Simulation summary

crystal & symmetry & system & functional & result & lab value \\
\hline
KCoO₂ & P4/nmm & - & DFT-r2SCAN & G-modulus 23 GPa; Young's modulus E 62 GPa & - \\
chalcopyrite magnesium germanium diarsenide & - & - & an optimally tuned hybrid with spin-orbit coupling & computed bandgap 1.56 eV & - \\
Sc₆ZrS₈ & Fm-3m & - & DFT-r2SCAN & r2SCAN electron-phonon resistivity at room temperature in the lowest-resistivity direction, including any SOC correction 59.10 μΩ·cm & - \\
eta-TiNi₃ & P6₃/mmc & - & DFT-r2SCAN & spectral bandwidth of optical hyperbolicity 0.00 eV; metric chroma (C*) 2; L* 86; a* -1; CIELAB yellow-blue coordinate b* -1; minimum plasma frequency over polarization directions 1.87 eV & - \\
BaPd₂Bi & Pmmn & - & Eliashberg theory (on r2SCAN's linear response, with PBEsol's spin-orbit correction) & r2SCAN λ⟨ω²⟩ with spin-orbit correction where applied 37 meV²; r2SCAN logarithmically averaged phonon energy ħω_log, with the spin-orbit coupling correction if any 6.1 meV & - \\
Zn₂Si₂AsP₃ & C2 & - & HSEsol & enthalpy of formation -0.35 eV atom⁻¹ & - \\
CdI2-type hafnium(IV) sulfide & - & - & r2SCAN+D4 & G-modulus 24 GPa; Young's modulus E 59 GPa & - \\
gahnite (zinc aluminate) & - & - & Boltzmann equation in r2SCAN & off-diagonal share of the lattice thermal conductivity at room temperature from r2SCAN Boltzmann transport 3.32 %; ratio of κL in the most conductive direction to that in the least conductive at room temperature (Boltzmann transport, r²SCAN) 1.00; smallest principal value of the lattice thermal conductivity tensor at room temperature calculated with the r²SCAN functional 29.2 W/m-K; average phonon broadening relative to mode frequency at room temperature from the BTE with the r2SCAN functional 0.80 %; average lattice thermal conductivity at room temperature from the Boltzmann transport equation with r2SCAN 29.18 W/m-K & thermal conductivity 27.3 W/(m K) (ceramic, 97.0% dense, xenon flash) \\
Ge₅Te₆ & R-3m & - & DFT-r2SCAN & average volume per atom 27.8 Å³ per atom & - \\
MgCoZn & P-4m2 & - & phonons alone in PBEsol, with the spins held in order, at 300 K & resistivity due to electron-phonon scattering at room temperature 16.89 μΩ·cm; electron MFP for e-ph scattering ℓe-ph(300 K) 14.5 nm & - \\
orthorhombic antiperovskite Sr₃SiO & - & - & DFT-r2SCAN & calculated density 3.97 g cm⁻³; energy relative to competing phases -19 meV/atom; cohesive energy (E_coh) 4.07 eV atom⁻¹ & - \\
Ga₃AlP₄ & I-42m & - & DD-r2SCANH with spin-orbit coupling & computed bandgap 2.40 eV & - \\
MgCdSe₂ & Pna2₁ & - & r2SCAN+rVV10 & calculated density 4.51 g cm⁻³; energy relative to competing phases 9 meV/atom; cohesive energy (E_coh) 3.22 eV atom⁻¹ & - \\
Cu₂InAlSeS₃ & P1 & - & DFT-HSE06 & computed bandgap 1.88 eV & - \\
NbAu₃ & P4/mmm & (001) facet & r2SCAN+rVV10 & E_vac − EF 5.02 eV & - \\
Ti2TcAl & Fm-3m & - & DFT-r2SCAN & G-modulus 72 GPa; Young's modulus E 188 GPa & - \\
CuHg₂AlTe₄ & I-4 & temperature: 300 & DFT-r2SCAN & phonon thermal conductivity κph in the direction where it is highest, from the Boltzmann equation with r2SCAN at room temperature 1.26 W/m-K; Tr(κL)/3 of the isotopically pure material at room temperature (BTE, r2SCAN functional) 1.19 W/m-K; r2SCAN BTE 4ph share of heat-carrying phonon scattering at room temperature 27.8 %; phonon MFP at 50% of cumulative κL at room temperature from the Boltzmann transport equation with r2SCAN 102.6 nm; a-axis lattice thermal conductivity at room temperature (r2SCAN, phonon BTE) 1.15 W/m-K; κph(300 K) parallel to b from the Peierls–Boltzmann equation at the r²SCAN level 1.15 W/m-K & - \\
MgAl2SiN4 & Pmn21 & - & DFT-r2SCAN & calculated density 3.22 g cm⁻³; energy relative to competing phases 4 meV/atom; cohesive energy (E_coh) 5.59 eV atom⁻¹ & - \\
KTbS₂ & R-3m & - & DFT-r2SCAN & compression modulus 47 GPa & - \\
Cu₅GeP & P4/mmm & - & DFT-r2SCAN & √⟨v_F²⟩ 8.37 10⁵ m/s; ωp (E ∥ a) 6.26 eV; b-axis plasma energy ħω_p 6.26 eV; c-axis plasma frequency 5.56 eV & - \\
NaZn₂GaTe₄ & I-42m & - & phonons at Γ and the response to a field (r2SCAN) & low-frequency dielectric constant used as input to AMSET 10.1; effective polar-optical-phonon (POP) energy 23 meV & - \\
YFe₂Al₁₀ & Cmcm & (001) facet & DFT-r2SCAN & surface formation energy 1.28 J m-2 & - \\
inverse trirutile Cr2WO6 & P42/mnm & - & HSE06, on the structure from r2SCAN+U, of the electrons alone, at long wavelengths & birefringence Δn 0.141; optical refractive index 2.374 & - \\
Zn4Ge2O7(O3) & Imm2 & - & DFT-HSE06 & computed Eg^dir 3.63 eV & - \\